DFT results

| Compound | Symmetry | Case | Theory | Computed electronic band gap [eV] | experimental value |
|---|---|---|---|---|---|
| Mo2SnPb3 | Fmm2 | - | HSE06 hybrid DFT | 0.00 | - |
| magnesium cadmium sulfide MgCd$_2$S$_3$ | P$\bar{3}$m1 | biaxial ε$_∥$ = +3%, (0001) plane | RS-DDH | 1.88 | - |
| silver zinc tin sulfide Ag$_2$ZnSnS$_4$ | I$\bar{4}$2m | - | PBEsol+D3(BJ) | 0.22 | - |
| copper silver aluminum oxide CuAgAl$_2$O$_4$ | P$\bar{6}$m2 | (1,1) superlattice | DD-r2SCANH | 2.67 | - |
| Y2CrN | R-3m | - | HSE06 hybrid DFT | 0.00 | - |
| NaBa$_4$CuC$_2$O$_{10}$ | I$\bar{4}$2m | P = 12 GPa | vdW-DF-C09 | 1.29 | - |
| V$_8$SiGe$_3$ | P422 | - | HSE06 hybrid DFT | 0.00 | - |
| K4CdAs2 | R-3m | - | HSE06@PBE | 1.20 | - |
| indium gallium selenide InGaSe$_3$ | P6$_3$/mmc | - | GGA-PBEsol | 0.00 | - |
| rubidium barium tantalum oxide RbBa$_2$TaO$_5$ | Immm | (010) in-plane biaxial strain of +1.6%, no out-of-plane cell relaxation | DFT-LDA | 3.04 | - |
| Ir$_3$PtGa$_4$ intermetallic | P4/mmm | - | HSE06 hybrid DFT | 0.00 | - |
| ZrTi5O2 | Imm2 | - | PBEsol+DMFT | 0.00 | - |
| lanthanum titanium indium carbide LaTi$_2$InC | P4/mmm | cell parameters taken from LaTi$_2$AlC | PBEsol+DMFT | 0.00 | - |
| Ba$_2$HfS$_2$Se$_2$ | I4/mmm | - | PBEsol0 | 2.01 | - |
| sodium nitride NaN$_3$ | C2/m | - | DD-PBE0 | 7.41 | - |
| BaLaS2F | P4/nmm | - | revPBE0 | 2.19 | - |
| 1T-SnSe$_2$ | P$\bar{3}$m1 | +2% uniaxial deformation along [0001], cell otherwise fixed | LDA (VWN) | 0.51 | unstrained SnSe2 (P-3m1): band gap 1.02 eV |
| Sr3PbS4 | Pmmm | - | r2SCAN0 | 3.87 | - |
| tantalum hafnium carbide TaHf$_3$C$_4$ | Pm$\bar{3}$m | - | HSE03 | 0.00 | - |
| NbMo$_2$In$_9$ intermetallic | Fmmm | - | rVV10 | 0.00 | - |
| strontium lanthanum tantalum oxide Sr$_2$LaTaO$_6$ | R$\bar{3}$ | - | CAM-B3LYP | 8.35 | - |
| ScNb$_2$Zn$_6$ intermetallic | P6/mmm | - | HSE06 hybrid DFT | 0.00 | - |
| tantalum gallium silicide Ta$_4$GaSi | I422 | cell parameters taken from Zr$_4$GaSi | HSE06 hybrid DFT | 0.00 | - |
| Cu$_3$Sn intermetallic | P6$_3$/mmc | +2.25% shear deformation between [1$\bar{1}$00] and [11$\bar{2}$0] | GGA-PBEsol | 0.00 | unstrained Cu3Sn (phase not stated): band gap 0 eV (a metal, no gap) |